With HSE06-D3(BJ)//r2SCAN+rVV10, we obtain for H2 adsorbed on Si(100)-(2×1), with one H on each dimer atom, carrying the product of Si-H* + RuCp2 → Si-Ru(C5H5)* + CpH (1.18 nm² cell) (remark: not checked against measurements) a molecular adsorption energy (negative if bound) of -0.06 eV.

Calculations on (cyclopentadienyl)tris(dimethylamido)zirconium adsorbed on a full inhibitor layer of butanethiol (bound by BuSH + OH* → C4H9S* + H2O; 3.3 per nm²) on amorphous HfO2 surface bearing 6.7 OH groups per nm² (1.19 nm² cell) with optB88-vdW//r2SCAN+rVV10 (remark: not checked against measurements; one patch of a glass that a learned potential made) yield a molecular adsorption energy (negative if bound) of -1.10 eV.

With rev-vdW-DF2//r2SCAN+rVV10, we obtain for MoCl5 adsorbed on a full inhibitor layer of butanal (bound by butanal → C4H7O* + ½ H2; 4.0 per nm²), less one molecule per cell, on clean (110) surface of tungsten (1.48 nm² cell) (remark: not checked against measurements; the inhibitors move aside, over an unknown barrier) a molecular adsorption energy (negative if bound) of -4.05 eV.

Calculations on MoO2Cl2 adsorbed on a full inhibitor layer of hexanethiol (bound by HexSH → C6H13S* + ½ H2; 5.9 per nm²) on clean (110) surface of molybdenum (1.54 nm² cell) with optB88-vdW//r2SCAN+rVV10 (remark: not checked against measurements; it binds more strongly between the inhibitors) yield a molecular adsorption energy (negative if bound) of -0.70 eV.

With optB88-vdW//r2SCAN+rVV10, we obtain for H2 adsorbed on amorphous Al2O3 with 7.2 OH per nm², carrying the product of O-H* + Ru(EtCp)(NC4H4) → O-Ru(EtCp)* + pyrrole (1.11 nm² cell) (remark: not checked against measurements; one patch of a glass that a learned potential made; the precursor's own reaction is doubtful; the reference surface relaxed to a lower form; the slab has a lower form) a molecular adsorption energy (negative if bound) of -0.17 eV.

Calculations on H2 adsorbed on amorphous WO3 with 4.1 OH per nm² (a model of tungsten's native oxide), carrying the product of Mo(PhEt)2 → Mo(PhEt)* + PhEt (1.46 nm² cell) with HSE06-D3(BJ)//r2SCAN+rVV10 (remark: not checked against measurements; one patch of a glass that a learned potential made; the precursor's own reaction is doubtful) yield a molecular adsorption energy (negative if bound) of -0.13 eV.

With rev-vdW-DF2//r2SCAN+rVV10, we obtain for bis(ethylbenzene)molybdenum adsorbed on α-cristobalite SiO2(101) with 4.9 single silanols per nm² (1.63 nm² cell) (remark: not checked against measurements) a molecular adsorption energy (negative if bound) of -0.87 eV.

Calculations on (cyclopentadienyl)tris(dimethylamido)hafnium adsorbed on hydroxylated wurtzite ZnO(0001), with 5.6 bridging OH per nm² (1.08 nm² cell) with HSE06-D3(BJ)//r2SCAN+rVV10 (remark: not checked against measurements; a lower, reacted state exists; includes a rearrangement of the surface; the adsorbed molecule has a nearly broken bond; the polar slab has an unscreened field) yield a molecular adsorption energy (negative if bound) of -2.36 eV.

Calculations on tetrakis(ethylmethylamido)hafnium adsorbed on (111)-oriented TiN terminated by a full monolayer of NH instead of the next plane of nitrogen (1.47 nm² cell) with optB88-vdW//r2SCAN+rVV10 (remark: not checked against measurements) yield a molecular adsorption energy (negative if bound) of -1.18 eV.

Calculations on tris(dimethylamino)silane adsorbed on a full inhibitor layer of butanethiol (bound by BuSH → C4H9S* + ½ H2; 6.1 per nm²) on clean (111) surface of copper (1.48 nm² cell) with r2SCAN+rVV10 (remark: not checked against measurements) yield a molecular adsorption energy (negative if bound) of -0.43 eV.

With optB88-vdW//r2SCAN+rVV10, we obtain for MoO2Cl2 adsorbed on a full inhibitor layer of butanethiol (bound by BuSH → C4H9S* + ½ H2; 5.7 per nm²) on (0001)-oriented Ru with a (2×2) superstructure of hcp-bound O (one O per four surface Ru atoms) (1.76 nm² cell) (remark: not checked against measurements) a molecular adsorption energy (negative if bound) of -0.66 eV.

With RPBE//r2SCAN+rVV10, we obtain for bis(ethylcyclopentadienyl)ruthenium adsorbed on Co(0001), with a full layer of H in fcc hollows (0.84 nm² cell) (remark: not checked against measurements; crowded by its periodic images) a molecular adsorption energy (negative if bound) of 0.33 eV.